Simulation summary

Task: estimate the r2SCAN+SOC result for PdPtZn₁₀ (space group C2/m, #12).
Answer: DOS near EF (about ±0.4 eV) 0.234 states/eV per atom and mixing energy relative to PdZn₅ and PtZn₅ in the Cmmm structure -0.211 meV atom⁻¹

Q: What does WC give for ordered Zr₀.₅Ti₀.₅N (space group C2/m, #12)?
A: The DOS near EF (about ±0.4 eV) is 0.397 states/eV per atom.

Task: estimate the r2SCAN result for La₃Cd₂Sn₂ (space group Immm, #71).
Answer: DOS near EF (about ±0.4 eV) 0.786 states/eV per atom and highest Gamma-point phonon wavenumber of the calculated cell 184.0 cm⁻¹

Q: What does vdW-DF3-opt2 give for ordered Cu₃Se₀.₅S₁.₅ (space group R3, #146)?
A: The DOS near EF (about ±0.4 eV) is 0.706 states/eV per atom and the mixing energy relative to Cu₃S₂ and Cu₃Se₂ in the R32 structure is 3.092 meV atom⁻¹.

Q: What does r2SCAN+D3(BJ) give for In₂Sc₃P₅ (space group C2/m, #12)?
A: The DOS near EF (about ±0.4 eV) is 0.171 states/eV per atom.

Q: What does PBEsol give for 1T-palladium ditelluride?
A: The DOS near EF (about ±0.4 eV) is 0.460 states/eV per atom.

Q: What does r2SCAN give for Ga₆N₂P₃As (space group P3m1, #156) ((0001) in-plane biaxial strain of +3%)?
A: The DOS near EF (about ±0.4 eV) is 0.046 states/eV per atom, the E(ε) − E(0) is 19.86 meV atom⁻¹ and the mean biaxial stress (tension positive) is 5.735 GPa.

Task: estimate the AM05 result for A15 Ta₃Si.
Answer: DOS near EF (about ±0.4 eV) 0.916 states/eV per atom

Task: estimate the PBEsol result for Nb2Mo3Si (space group Cmmm).
Answer: DOS near EF (about ±0.4 eV) 0.754 states/eV per atom, arithmetic mean of the Voigt and Reuss shear moduli 78.35 GPa, isotropic Young's modulus in the Voigt–Reuss–Hill (VRH) scheme 211.1 GPa, highest Gamma-point phonon wavenumber of the calculated cell 306.7 cm⁻¹, mixing energy relative to Nb₅Si and Mo₅Si in the Cmmm structure -41.62 meV atom⁻¹ and νH 0.347

Q: What does BEEF-vdW give for Sc₂NiZn (space group P4/mmm, #123)?
A: The DOS near EF (about ±0.4 eV) is 0.762 states/eV per atom.

Q: What does r2SCAN give for CrNi₂Pd (space group P4/mmm, #123)?
A: The DOS near EF (about ±0.4 eV) is 1.132 states/eV per atom, the spin polarisation near the Fermi level is 75.91 %, the highest Gamma-point phonon wavenumber of the calculated cell is 285.5 cm⁻¹ and the largest local magnetic moment (spin contribution) is 3.033 μB.

Q: What does HSE03 give for ScCoIr₂B₂ (space group Cccm, #66) ((010) in-plane biaxial strain of +1%)?
A: The DOS near EF (about ±0.4 eV) is 0.284 states/eV per atom, the E(ε) − E(0) is 3.518 meV atom⁻¹ and the mean biaxial stress (tension positive) is 4.713 GPa.